When the gas-phase reaction RuCp(allyl)(CO) → Ru(allyl)(CO) + Cp is calculated with a collision-limit estimate on PBE0-D3(BJ) (remark: not checked against measurements), the log₁₀ of the upper-bound high-pressure-limit rate coefficient in s⁻¹ at 200 °C is -24.3, the log₁₀ of the upper-bound high-pressure-limit rate coefficient in s⁻¹ at 300 °C is -16.3 and the log₁₀ of the upper-bound high-pressure-limit rate coefficient in s⁻¹ at 400 °C is -10.8. When acetylacetone (enol) adsorbed on Mo(110) (clean surface) (supercell area of 1.12 nm²) is calculated with transition-state theory on rev-vdW-DF2//r²SCAN+rVV10 (remark: this method missed its lab check on desorption), the Arrhenius E<sub>des</sub> for intact molecular desorption at 250 °C is 2.58 eV, the 150 °C rate constant for desorption as the intact molecule, as log10(k/s⁻¹) is -10.4, the 250 °C rate constant for desorption as the intact molecule, as log10(k/s⁻¹) is -4.5, the 350 °C rate constant for desorption as the intact molecule, as log10(k/s⁻¹) is -0.5 and the 450 °C rate constant for desorption as the intact molecule, as log10(k/s⁻¹) is 2.3. When a single Ir adatom on the Ir_0.75Au_0.25 surface alloy on Ir(111) (alloyed in the top layer only) is calculated with r²SCAN+rVV10 (remark: the added element's arrangement is assumed), the shortest distance to an Ir atom at the most stable adsorption site is 2.44 Å, the adsorption height at the most stable site, measured from the clean surface's topmost atom is 1.49 Å, the Bader charge at the most stable site is -0.06 e and the adatom local spin magnetic moment, magnitude, by Hirshfeld analysis at the energetically most favourable site is 0.65 μB. When an O atom (bonded to 1 In and 2 Ga; 3.33 Å from the defect) at an O vacancy holding one H (charge -1; as H on metal; the missing O was bonded to 2 In and 1 Zn; nearest metals Zn at 1.7 Å, In at 1.7 Å, In at 2.3 Å, Zn at 3.2 Å and In at 3.3 Å) in amorphous InGaZnO4 of low density (5.53 g/cm³) is calculated with r²SCAN (remark: not checked against measurements; a learned potential made the glass; metals trap two of the electrons, and in HSE06 such forms are almost never as stable as charge +1; without the cell's charged background, about 0.2 eV higher per unit of positive charge; with the core hole its sign may differ), the initial-state O 1s core-level shift (CLS) from the mean O binding energy in the defect-free film is 0.04 eV and the change in the atom's initial-state O 1s binding energy on introducing the defect is -0.47 eV.